Computed values

crystal  case  functional  shortest Ru-O bond length to the leaving ligand in the reactant [angstrom]  d_max(Ru-O) to the leaving ligand in the reactant [angstrom]  total bond order to the leaving ligand (Wiberg-Mayer analysis)  Bader fragment charge of the leaving ligand before dissociation [e]  electronic bond dissociation energy without fragment relaxation [kJ mol⁻¹]
gas-phase reaction Ru(acac)2(CO)2 → Ru(acac)(CO)2 + acac  acac: acetylacetonato  PBE0-D3(BJ)  2.045  2.058  0.73  -0.59  468